DFT results

formula; symmetry; theory; result
AgRu₃Ti₈; No. 123; HSE; calculated band gap 0.00 eV
AsHgSb; No. 160; rev-vdW-DF2; "lattice parameter a 3.914 Å; unit-cell parameter c 19.51 Å; density 7.647 g/cm³; average nearest-neighbour interatomic distance 2.904 Å; shortest interatomic distance involving Hg 3.261 Å"